Simulation summary

Crystal	Case	Method	Remark	Initial-state contribution to the Zn 1s binding energy shift from the average over Zn atoms in the defect-free film [eV]	Initial-state ΔBE(Zn 1s) vs. the same atom without the defect [eV]
amorphous Ga-Zn oxide (Ga:Zn = 1:5)	Zn atom (bonded to 4 O; 3.88 Å from the defect) at interstitial H (charge -1; as H on metal; nearest metals Zn at 1.6 Å, Ga at 2.6 Å, Zn at 2.7 Å, Zn at 3.0 Å and Ga at 3.0 Å)	DFT-r2SCAN	not checked against measurements; a learned potential made the glass; usually not the lowest form at this charge; includes a lasting rearrangement of the glass; without the cell's charged background, about 0.2 eV higher per unit of positive charge; with the core hole its sign may differ	-0.08	-0.18